Computed values

[r2SCAN meta-GGA] Mn2Fe5 (P-1), (201) surface: surface energy = 2.21 J/m2
[r2SCAN meta-GGA] SrMnRuO5 (C2), (11-1) surface (remark: perhaps lowered by a distortion): surface energy = 0.68 J/m2